Computed values

| crystal | symmetry | case | method | remark | result |
|---|---|---|---|---|---|
| Pt5Cu7 | Cm | (001) plane strained biaxially by -1.5% | MEAM (force field) | - | ΔE vs. the undeformed cell 2.859 meV atom⁻¹; average in-plane normal stress (+ tensile, − compressive) -2.381 GPa |
| KRbCd2Ir2Cl12 | C2 | +1% [100] uniaxial strain | DFT-PBEsol | - | ΔE vs. the undeformed cell 0.021 meV atom⁻¹; uniaxial stress (tension positive) 0.145 GPa |
| Pb2CSn | Ama2 | (001) plane strained biaxially by +1% | PET-OMAD-S (machine-learned potential) | - | ΔE vs. the undeformed cell 1.430 meV atom⁻¹; average in-plane normal stress (+ tensile, − compressive) 0.867 GPa |
| tetragonal calcium titanium oxide | I4/mcm | uniaxially strained by +1.5% along [110], zero transverse strain | r2SCAN+D3(BJ) | - | ΔE vs. the undeformed cell 2.597 meV atom⁻¹; uniaxial stress (tension positive) 4.913 GPa |
| BeHgZn2Se4 | R3m | +3% uniaxial strain along [0001], other dimensions held | DFT-PBEsol | - | ΔE vs. the undeformed cell 7.491 meV atom⁻¹; uniaxial stress (tension positive) 3.608 GPa |
| Zr4Ir4FeCoNi2Al4 | I-42m | +1.5% biaxial strain in the (001) plane | SevenNet-l3i5 (machine-learned potential) | - | ΔE vs. the undeformed cell 0.755 meV atom⁻¹; average in-plane normal stress (+ tensile, − compressive) 0.388 GPa |
| Pb2ZnO2Cl2 | C2/m | (001) plane strained biaxially by -1.5% | r2SCAN+rVV10 | - | ΔE vs. the undeformed cell 3.478 meV atom⁻¹; average in-plane normal stress (+ tensile, − compressive) -1.808 GPa |
| stannite Cu2CdSnSe4 | I-42m | +2.25% shear strain between [100] and [001] | DFT-PBEsol | - | ΔE vs. the undeformed cell 1.099 meV atom⁻¹; shearing stress 0.658 GPa |
| K2HgSiTe4 | I-42m | -0.75% [001] uniaxial strain | DFT-r2SCAN | - | ΔE vs. the undeformed cell 0.316 meV atom⁻¹; uniaxial stress (tension positive) -0.389 GPa |
| P3-NaVS2 | - | -2% [11-20] uniaxial strain | SevenNet-0 (machine-learned potential) | not the ground state | ΔE vs. the undeformed cell 1.117 meV atom⁻¹; uniaxial stress (tension positive) -0.970 GPa |
| Cs2InSb | P21/m | uniaxially strained by +1% along [010], zero transverse strain | DFT-PBEsol | - | ΔE vs. the undeformed cell 0.440 meV atom⁻¹; uniaxial stress (tension positive) 0.295 GPa |
| 1T-platinum(IV) sulfide | - | +3% (10-10) biaxial strain, out-of-plane dimension fixed | rVV10 | - | ΔE vs. the undeformed cell 13.38 meV atom⁻¹; average in-plane normal stress (+ tensile, − compressive) 3.787 GPa |
| antiperovskite Sr3SnO | Pm-3m | (001) plane strained biaxially by -1% | DFT (LDA) | - | ΔE vs. the undeformed cell 1.928 meV atom⁻¹; average in-plane normal stress (+ tensile, − compressive) -1.269 GPa |
| Pt5S8Se2 | P-3m1 | +1% [1-100] uniaxial strain | rev-vdW-DF2 | - | ΔE vs. the undeformed cell 0.853 meV atom⁻¹; uniaxial stress (tension positive) 1.483 GPa |
| Ag4In4Se5S3 | P1 | (001) plane strained biaxially by +1% | DFT-r2SCAN | - | ΔE vs. the undeformed cell 1.091 meV atom⁻¹; average in-plane normal stress (+ tensile, − compressive) 0.683 GPa |
| C10H6Cl2N2O4 | P-1 | (001) plane strained biaxially by +2% | rVV10 | - | ΔE vs. the undeformed cell 0.629 meV atom⁻¹; average in-plane normal stress (+ tensile, − compressive) 0.423 GPa |